hexagonal ErHS [P-6m2, #187] (temperature: 300, grain: 20) was studied in Boltzmann equation in the hybrid HSE06, where its average lattice thermal conductivity at 300 K from the Boltzmann transport equation (HSE06) equals 22.81 W/m·K, its lattice thermal conductivity along the least conductive direction at 300 K (BTE, HSE06) equals 20.95 W/m·K, its lattice thermal conductivity anisotropy ratio κ_max/κ_min at 300 K (BTE, HSE06) equals 1.13, its average fractional linewidth Γ/ω at T = 300 K from the HSE06 phonon BTE equals 0.46 %, its off-diagonal share of the lattice thermal conductivity at 300 K in an HSE06 BTE calculation equals 0.07 % and its HSE06 mean lattice thermal conductivity κ_lat at 300 K including boundary scattering in 20 nm grains equals 5.2 W/m·K.
monoclinic Al4Ge3O12 [C2/m, #12] (temperature: 300) was studied in Boltzmann equation in the hybrid HSE06, where its average lattice thermal conductivity at 300 K from the Boltzmann transport equation (HSE06) equals 22.88 W/m·K, its lattice thermal conductivity along the least conductive direction at 300 K (BTE, HSE06) equals 13.91 W/m·K, its lattice thermal conductivity anisotropy ratio κ_max/κ_min at 300 K (BTE, HSE06) equals 2.62, its average fractional linewidth Γ/ω at T = 300 K from the HSE06 phonon BTE equals 0.86 % and its off-diagonal share of the lattice thermal conductivity at 300 K in an HSE06 BTE calculation equals 2.44 %.
Within Boltzmann equation in the hybrid HSE06, orthorhombic AlV3O6F2 [Pmma, #51] (temperature: 300) (remark: without scattering by spins) is found to have an average lattice thermal conductivity at 300 K from the Boltzmann transport equation (HSE06) of 19.21 W/m·K, a phonon thermal conductivity κph at 300 K in the direction of poorest heat conduction, calculated with HSE06 of 4.32 W/m·K and a lattice thermal conductivity anisotropy κ_max/κ_min at 300 K (HSE06) of 7.7.
Within Boltzmann equation in the hybrid HSE06, Nd2PdPtO5 [Pm] (temperature: 300) is found to have an average lattice thermal conductivity at 300 K from the Boltzmann transport equation (HSE06) of 6.74 W/m·K, a lattice thermal conductivity along the least conductive direction at 300 K (BTE, HSE06) of 5.79 W/m·K, a lattice thermal conductivity anisotropy ratio κ_max/κ_min at 300 K (BTE, HSE06) of 1.38, an average fractional linewidth Γ/ω at T = 300 K from the HSE06 phonon BTE of 1.17 % and an off-diagonal share of the lattice thermal conductivity at 300 K in an HSE06 BTE calculation of 4.36 %.